DFT results

Task: estimate the PET-OMAD-S (machine-learned potential) result for TaNbC2 (P4/mmm).
Answer: lowest ω_opt(Γ) (< 0 if imaginary) 132.1 cm-1